We ran rev-vdW-DF2 on Ni3PtO8 (P-3m1, #164) and found that its highest zone-centre vibration of the computed cell is 611.0 cm⁻¹, its energy of mixing from NiO2 and PtO2 in the P-3m1 structure is 18.05 meV/atom and its hole mass (harmonic mean over directions) is 2.920 m_e.
We ran SevenNet-l3i5 (machine-learned potential) on the (010) surface of CoNiB (Ima2) (4.9 Å film) and found that its surface energy is 3.08 J/m2.
We ran DFT-LDA on neutral interstitial Nb in NbS2Cl2 (C2/m, #12) (30-atom supercell, referenced to the pure elements) (remark: doubtful: it includes the strain energy of another functional's geometry) and found that its defect formation energy is 0.00 eV.
Experiment gives GeSe (Pnma) a formation enthalpy of -50.3 kJ/mol (298.15 K, fluorine combustion calorimetry). When rhombohedral GeSe (R3m) is calculated with rSCAN (remark: doubtful: it includes the strain energy of another functional's geometry), the energy of formation is -0.17 eV/atom.
Experiment gives AlAs (zincblende, F-43m) a band gap of 2.15 eV (298 K). We ran HSE06 hybrid DFT on wurtzite AlAs (P63mc) and found that its calculated band gap is 2.44 eV.
When neutral antisite Mo on the Se sublattice (site 1 of 3) in Mo2Se3Te (P3m1, #156) (simulation box of 24 atoms) is calculated with rev-vdW-DF2, the net spin moment of the cell is 2 μB and the largest spin moment on one atom is 1.424 μB.
When the (010) surface of In2AuSb3 (Imm2) (7.0 Å film) is calculated with DFT (PBEsol), the mean distance to the nearest neighbour is 2.753 Å, the distance between the film's outermost nuclei is 5.170 Å and the shortest distance between two atoms is 2.697 Å.
When InGaPSb (Pm, #6) is calculated with DFT (PBEsol), the calculated band gap is 0.00 eV.
Measurements on AlN (P63mc) find an ionisation energy of 9.5 eV (air-exposed epitaxial film, unchanged after sputter and anneal, synchrotron ARUPS). When the (10-10) surface plane of 2H-aluminum nitride (d_slab = 5.4 Å) is calculated with HSE06@PBE, the ionization energy is 6.57 eV.
When B2NP (R3m, #160) is calculated with PW91, the calculated smallest direct gap is 1.500 eV.
We ran r2SCAN+rVV10 on the (100) surface plane of CoNi2Si6 (Immm, #71) (d_slab = 5.7 Å) and found that its work function is 5.05 eV.
We ran revPBE on Heusler Ni2ZnGe and found that its density of states within about 0.4 eV of the Fermi level is 0.502 states/eV per atom.